DFT results

1. cation-deficient wurtzite ZnO with 4.17% of cation sites vacant to compensate In on 8.33% of cation sites, zero stress, single Zn$_{42}$In$_4$O$_{48}$ SQS, homogeneous polarization switching via the nonpolar h-BN-like phase: DFT-r2SCAN (remark: not checked against measurements) energy barrier for polarization reversal 76.9 meV per formula unit, E$_{reversed}$ − E$_{initial}$ (dopants fixed in place) -4.7 meV per formula unit, ½ΔP on switching, c-axis component 77.5 μC/cm²
2. polar Pca2₁ phase of HfO$_2$ with 6.25 cat.% Y and 6.25 cat.% Ta, Hf$_{28}$Y$_2$Ta$_2$O$_{64}$ SQS (one configuration), (001) film strained biaxially by 0%, collective polarization reversal, anions crossing the cation planes, Pbcm-mediated: HSE06 on r2SCAN+rVV10 geometries (remark: not checked against measurements) energy barrier for polarization reversal 192.6 meV per formula unit
3. wurtzite-structure GaN containing 8.33 at.% magnesium and 8.33 at.% silicon relative to total cations, (0001) thin film, 0% epitaxial strain, one Ga$_{40}$Mg$_4$Si$_4$N$_{48}$ SQS supercell, lowest unconstrained path found for ferroelectric switching of 48 f.u.: DFT (LDA) (remark: not checked against measurements) energy barrier for polarization reversal 107.8 meV per formula unit
4. ZrO$_2$:S in the polar Pca21 orthorhombic phase, 3.12% anion-site substitution, Zr$_{32}$O$_{62}$S$_2$ cell at zero stress, coherent polarization reversal via the tetragonal structure: HSE06 on r2SCAN+rVV10 geometries (remark: not checked against measurements; the tetragonal structure is distorted) energy barrier for polarization reversal 68.8 meV per formula unit
5. cation-deficient wurtzite Zn$_{0.67}$Mg$_{0.33}$O with 4.17% of cation sites vacant to compensate Ga on 8.33% of cation sites, stress-free, one Zn$_{26}$Mg$_{16}$Ga$_4$O$_{48}$ SQS, most favourable unconstrained ferroelectric reversal path identified in a cell of 48 f.u.: HSE06 on r2SCAN+rVV10 geometries (remark: not checked against measurements) energy barrier for polarization reversal 17.6 meV per formula unit
6. polar orthorhombic (Pca21) Hf0.5Zr0.5O2 with La on 6.25% of the cation sites, Ce on 3.12% of the cation sites and compensating vacancies on 1.56% of the O sites, stress-free, one quasi-random Zr15Hf14La2CeO63 cell, uniform polarization reversal with the polar and spacer layers swapping roles: DFT-PBEsol (remark: not checked against measurements) energy barrier for polarization reversal 40.8 meV per formula unit, E$_{reversed}$ − E$_{initial}$ (dopants fixed in place) 16.1 meV per formula unit, ½ΔP on switching, c-axis component 45.1 μC/cm²
7. wurtzite ZnS containing 8.33 at.% calcium relative to total cations, zero stress, single Zn$_{44}$Ca$_4$S$_{48}$ SQS, homogeneous polarization switching via the nonpolar h-BN-like phase: r2SCAN+rVV10 (remark: not checked against measurements) energy barrier for polarization reversal 288.6 meV per formula unit, E$_{reversed}$ − E$_{initial}$ (dopants fixed in place) -0.2 meV per formula unit, ½ΔP on switching, c-axis component 60.6 μC/cm²
8. wurtzite Al0.67Sc0.33N with Zn on 8.33% of the cation sites and O on 8.33% of the anion sites, stress-free, one quasi-random Al28Sc16Zn4N44O4 cell, uniform polarization reversal through the layered hexagonal structure: DFT-r2SCAN (remark: not checked against measurements) energy barrier for polarization reversal 98.4 meV per formula unit, E$_{reversed}$ − E$_{initial}$ (dopants fixed in place) 15.6 meV per formula unit
9. wurtzite ZnS containing 8.33 at.% cadmium relative to total cations, stress-free, one Zn$_{44}$Cd$_4$S$_{48}$ SQS, most favourable unconstrained ferroelectric reversal path identified in a cell of 48 f.u.: DFT (LDA) (remark: not checked against measurements) energy barrier for polarization reversal 86.0 meV per formula unit
10. wurtzite-structure GaN containing 16.7 at.% zinc and 16.7 at.% silicon relative to total cations, uniform switching path through layered-hexagonal, (0001) film, ε$_{biax}$ = -2%, one quasirandom Ga$_{32}$Zn$_8$Si$_8$N$_{48}$ cell: DFT-r2SCAN (remark: not checked against measurements) energy barrier for polarization reversal 624.2 meV per formula unit, E$_{reversed}$ − E$_{initial}$ (dopants fixed in place) 2.1 meV per formula unit, ½ΔP on switching, c-axis component 144.7 μC/cm²
11. wurtzite-structure GaN containing 12.5 at.% magnesium and 4.17 at.% molybdenum relative to total cations, stress-free, one Ga$_{40}$Mg$_6$Mo$_2$N$_{48}$ SQS, most favourable unconstrained ferroelectric reversal path identified in a cell of 48 f.u.: HSE06 on r2SCAN+rVV10 geometries (remark: not checked against measurements) energy barrier for polarization reversal 93.0 meV per formula unit
12. polar orthorhombic (Pca21) HfO2 with Sc on 6.25% of the cation sites and compensating vacancies on 1.56% of the O sites, (001) film at -1% biaxial strain, one quasi-random Hf30Sc2O63 cell, uniform polarization reversal with oxygen crossing the cation planes, through Pbcm: r2SCAN+rVV10 (remark: not checked against measurements) energy barrier for polarization reversal 163.5 meV per formula unit, E$_{reversed}$ − E$_{initial}$ (dopants fixed in place) 1.7 meV per formula unit, ½ΔP on switching, c-axis component 67.0 μC/cm²
13. polar Pca2₁ phase of Hf$_{0.5}$Zr$_{0.5}$O$_2$ with 6.25 cat.% Sr and 6.25 cat.% W, stress-free, one Hf$_{14}$Zr$_{14}$Sr$_2$W$_2$O$_{64}$ SQS, most favourable unconstrained ferroelectric reversal path identified in a cell of 32 f.u.: HSE06 on r2SCAN+rVV10 geometries (remark: not checked against measurements) energy barrier for polarization reversal 3.6 meV per formula unit
14. N,F-codoped polar orthorhombic HfO$_2$ (Pca2_1) with N on 3.12% and F on 3.12% of the anion sites, Hf$_{32}$O$_{60}$N$_2$F$_2$ simulation cell under stress-free conditions, homogeneous 180° switching with the roles of the ferroelectric and spacer layers reversed: DFT-r2SCAN (remark: not checked against measurements; another path to the same state is lower) energy barrier for polarization reversal 85.2 meV per formula unit
15. ZrO$_2$:Se in the polar Pca21 orthorhombic phase, 6.25% anion-site substitution, lowest unconstrained ferroelectric switching pathway identified for 32 f.u., Zr$_{32}$O$_{60}$Se$_4$ supercell, zero external stress: DFT-PBEsol (remark: not checked against measurements) energy barrier for polarization reversal 25.3 meV per formula unit
16. wurtzite GaN containing 4.17 at.% iron relative to total cations, stress-free, one Ga$_{46}$Fe$_2$N$_{48}$ SQS, most favourable unconstrained ferroelectric reversal path identified in a cell of 48 f.u.: DFT-PBEsol (remark: not checked against measurements) energy barrier for polarization reversal 115.5 meV per formula unit